Computed values

RPBE//r2SCAN+rVV10 predicts that the reaction H2O(g) → O(surface) + H2(g) on initially bare InP(110), after adsorbing 16.3 O per nm² (1.47 nm² cell) (remark: r2SCAN+rVV10 missed its lab check on metals; a rebuilt layer, which a real surface needn't reach) has a mean differential reaction energy over the range from zero to this coverage of -0.19 eV.
rev-vdW-DF2//r2SCAN+rVV10 predicts that the reaction Cl(g) → Cl(surface) on Cl-covered ZrN(100) at a coverage of 7.2 Cl atoms/nm², starting from the clean surface (cell area 0.84 nm²) (remark: not checked against measurements) has a mean differential reaction energy over the range from zero to this coverage of -4.16 eV.
rev-vdW-DF2//r2SCAN+rVV10 predicts that the reaction N(surface) + 3/2 Br2(g) → 3 Br(surface) + 1/2 N2(g) on (101̄0) face of beta-Si₃N₄, initially unpassivated, after 2.3 N per square nanometer are each substituted with 3 Br (cell area 1.32 nm²) (remark: not checked against measurements; a rebuilt layer, which a real surface needn't reach) has a mean differential reaction energy over the range from zero to this coverage of -5.02 eV.
RPBE//r2SCAN+rVV10 gives the reaction O(surface) + 2 HCl(g) → 2 Cl(surface) + H2O(g) on initially bare α-MoO3(010), after replacing 3.1 O per nm² by 2 Cl each (1.29 nm² cell) (remark: not checked against measurements; a rebuilt layer, which a real surface needn't reach; the slab may be too thin) a mean differential reaction energy over the range from zero to this coverage of 0.03 eV and an average ΔE of reaction over the coverage range from 1.5 per nm² to the present coverage of -0.81 eV.
RPBE//r2SCAN+rVV10 predicts that the reaction O(surface) + F2(g) → 2 F(surface) + 1/2 O2(g) on tetragonal SrTiO₃(001) with SrO termination, initially bare, after exchange of 5.0 O/nm², each for 2 F (cell area 1.21 nm²) (remark: not checked against measurements; a rebuilt layer, which a real surface needn't reach) has a mean differential reaction energy over the range from zero to this coverage of -5.56 eV.
rev-vdW-DF2//r2SCAN+rVV10 gives the reaction 1/2 O2(g) → O(surface) on clean Ag(111) surface after uptake of 6.9 O atoms/nm² (cell area 0.86 nm²) (remark: r2SCAN+rVV10 missed its lab check; a rebuilt layer, which a real surface needn't reach) a mean differential reaction energy over the range from zero to this coverage of -0.50 eV and an average ΔE of reaction over the coverage range from 4.6 per nm² to the present coverage of -0.51 eV.
rev-vdW-DF2//r2SCAN+rVV10 gives the reaction HF(g) → HF(surface, split or whole) on 4H-SiC(0001̄) terminated by one H per top-layer C atom, after adsorption of 1.0 HF nm⁻² (cell area 0.98 nm²) (remark: r2SCAN+rVV10 missed its lab check on metals; a rebuilt layer, which a real surface needn't reach; on the hexagonally stacked one of this polytype's two terraces) a mean differential reaction energy over the range from zero to this coverage of -0.82 eV.
RPBE//r2SCAN+rVV10 gives the reaction 1/2 Br2(g) → Br(surface) on pristine CoSi₂(111) slab with Si-Co-Si trilayer termination after Br adsorption at 16.4 per nm² (cell area 1.10 nm²) (remark: not checked against measurements; a rebuilt layer, which a real surface needn't reach; r2SCAN+rVV10's magnetism here may be an artefact) a mean differential reaction energy over the range from zero to this coverage of -0.71 eV and an average ΔE of reaction over the coverage range from 12.8 per nm² to the present coverage of 0.05 eV.
HSE06//r2SCAN+rVV10 predicts that the reaction O(surface) + 2 HBr(g) → 2 Br(surface) + H2O(g) on initially clean m-WO₃(001) after O → 2 Br exchange at 5.5 O sites per nm² (cell area 1.08 nm²) (remark: not checked against measurements; a rebuilt layer, which a real surface needn't reach) has a mean differential reaction energy over the range from zero to this coverage of 0.10 eV and an average ΔE of reaction over the coverage range from 3.7 per nm² to the present coverage of 0.87 eV.
r2SCAN+rVV10 gives the reaction 1/2 F2(g) → F(surface) on F-covered GaAs(110) at a coverage of 3.0 F atoms/nm², starting from the clean surface (cell area 1.35 nm²) (remark: this method missed its lab check on metals; a rebuilt layer, which a real surface needn't reach) a mean differential reaction energy over the range from zero to this coverage of -3.64 eV and an average ΔE of reaction over the coverage range from 1.5 per nm² to the present coverage of -4.03 eV.
r2SCAN+rVV10 gives the reaction N(g) → N(surface) on clean Rh(111) surface after uptake of 5.4 N atoms/nm² (cell area 0.75 nm²) (remark: this method missed its lab check; r2SCAN+rVV10's magnetism here may be an artefact) a mean differential reaction energy over the range from zero to this coverage of -5.24 eV.
RPBE//r2SCAN+rVV10 gives the reaction OH(surface) + HCl(g) → Cl(surface) + H2O(g) on hydroxylated monoclinic ZrO2(001), with 7.5 bridging OH per nm², after replacing 0.9 OH per nm² by Cl (1.07 nm² cell) (remark: not checked against measurements) a mean differential reaction energy over the range from zero to this coverage of 0.04 eV.